DFT results

Crystal & Space group & Case & Theory & Remark & Closest magnesium–sulfur distance, charge state +2 [Å] \\
\hline
zinc-blende ZnS & F-43m & interstitial Mg & DFT-HSE06 & this charge state isn't settled & 2.35 \\